HfNbSe4 (hafnium niobium selenide) in C2/m, #12 | PBE+D3(BJ) | average nearest-neighbor distance at the 6-coordinate Nb site: 2.613 Å
NbMoWTiO8 in Pm, #6 | PBEsol | average nearest-neighbor distance at the 6-coordinate Nb site: 2.043 Å
HfZrNb4N6 in C2/m | PBEsol | average nearest-neighbor distance at the 6-coordinate Nb site: 2.229 Å
NbMoS2Se2 in Pm, #6 | PBE+D3(BJ) | average nearest-neighbor distance at the 6-coordinate Nb site: 2.526 Å
NbWCrN3 in P3m1 | r2SCAN (remark: not the ground state; doubtful) | average nearest-neighbor distance at the 6-coordinate Nb site: 2.218 Å
HfNbN2 (hafnium niobium nitride) in C2/m, #12 | r2SCAN | average nearest-neighbor distance at the 6-coordinate Nb site: 2.286 Å
HfNb5C3N3 in Cm, #8 | r2SCAN | average nearest-neighbor distance at the 6-coordinate Nb site: 2.239 Å
NbPtS2Se2 in P2/m, #10 | PBE+D3(BJ) | average nearest-neighbor distance at the 6-coordinate Nb site: 2.515 Å
Nb4S3Se5 in Cm | PBE+D3(BJ) | average nearest-neighbor distance at the 6-coordinate Nb site: 2.547 Å